Simulation summary

amorphous SiO₂ with 4.1 OH per 100 Å² of surface, trimethylaluminium adsorbed, A = 1.45 nm², P = 10 Pa / transition-state theory on ωB97M-V//r²SCAN+rVV10 (remark: not checked against measurements; one patch of a glass that a learned potential made; the slab has a lower form) / log10 of the fractional coverage of physisorbed or chemisorbed intact molecules in equilibrium with the gas at 250 °C, not counting reactions -4.2
amorphous Al2O3 with 7.2 OH per nm², MoO2Cl2 adsorbed on a full inhibitor layer of acetic acid (bound by AcOH + OH* → C2H3O2* + H2O; 5.4 per nm²), less one molecule per cell,, 1.11 nm² cell, gas at 10 Pa / transition-state theory on ωB97M-V//r²SCAN+rVV10 (remark: not checked against measurements; one patch of a glass that a learned potential made; the reference layer relaxed to a lower form; the slab has a lower form; with estimated vibrations) / log10 of the fractional coverage of physisorbed or chemisorbed intact molecules in equilibrium with the gas at 400 °C, not counting reactions -4.8
amorphous Si3N4 with 4.3 NH2 and 4.3 NH per nm², TiCl4 adsorbed on a full inhibitor layer of acetylacetone (enol) (bound by Hacac + NH2* → C5H7O2* + NH3; 3.4 per nm²), less one molecule per cell,, 1.16 nm² cell, gas at 10 Pa / transition-state theory on HSE06-D3(BJ)//r²SCAN+rVV10 (remark: not checked against measurements; one patch of a glass that a learned potential made; the slab has a lower form; with estimated vibrations) / log10 of the fractional coverage of physisorbed or chemisorbed intact molecules in equilibrium with the gas at 250 °C, not counting reactions -3.9
bare W(110), tetrakis(tert-butoxo)hafnium adsorbed on a full inhibitor layer of trimethoxy(propyl)silane (bound by Si(nPr)(OMe)3 → SiC5H13O2* + CH2O* + ½ H2; 2.0 per nm²), less one molecule per cell,, 1.48 nm² cell, gas at 10 Pa / transition-state theory on rev-vdW-DF2//r²SCAN+rVV10 (remark: not checked against measurements; the reference layer relaxed to a lower form; with estimated vibrations) / log10 of the fractional coverage of physisorbed or chemisorbed intact molecules in equilibrium with the gas at 250 °C, not counting reactions -7.5
pristine Ru(0001), HfCl4 adsorbed on a full inhibitor layer of HCOOH (bound by HCOOH → CHO2* + ½ H2; 7.6 per nm²), less one molecule per cell,, A = 1.57 nm², P = 10 Pa / transition-state theory on optB88-vdW//r²SCAN+rVV10 (remark: not checked against measurements; the inhibitors move aside, over an unknown barrier; with estimated vibrations) / log10 of the fractional coverage of physisorbed or chemisorbed intact molecules in equilibrium with the gas at 250 °C, not counting reactions 0.0
pristine Cu(111), tricarbonyl(trimethylenemethane)ruthenium adsorbed on a full inhibitor layer of acetylacetone (enol) (bound by Hacac → C5H7O2* + ½ H2; 2.7 per nm²), less one molecule per cell,, A = 1.48 nm², P = 10 Pa / transition-state theory on r²SCAN+rVV10 (remark: not checked against measurements; the inhibitors move aside, over an unknown barrier; with estimated vibrations) / log10 of the fractional coverage of physisorbed or chemisorbed intact molecules in equilibrium with the gas at 250 °C, not counting reactions -2.6